Simulation summary

compound  system  theory  remark  shortest bond from adsorbate In to surface Cu [angstrom]
InMe3 adsorbed on bare Cu(111)  coverage 1.14 per nm², intact  rev-vdW-DF2  at best metastable, as a reacted form is lower in r2SCAN+rVV10  2.88